Simulation summary

| compound | space group | case | functional | surface energy per unit area [J/m2] |
|---|---|---|---|---|
| rubidium trimolybdate | C2/c, No. 15 | (110) surface plane | r²SCAN | 0.17 |